First-principles data

Compound & Symmetry & System & Method & Result \\
\hline
BiP$_{2}$Y$_{3}$ & #164 & at 4 GPa & WC & N(E) within ~0.4 eV of E$_{F}$ 0.258 states/eV per atom \\
AlLaMgY & #129 & - & r2SCAN meta-GGA & N(E) within ~0.4 eV of E$_{F}$ 0.719 states/eV per atom; total-energy difference E − E(ordered F-43m) 18.51 meV/atom \\
P$_{3}$Ti$_{7}$ & #186 & in the Sc$_{7}$P$_{3}$ lattice & HSE06 hybrid DFT & N(E) within ~0.4 eV of E$_{F}$ 0.866 states/eV per atom \\
AuSb$_{3}$Sn$_{2}$ & #8 & Cm ordering & OFR2 & N(E) within ~0.4 eV of E$_{F}$ 0.280 states/eV per atom \\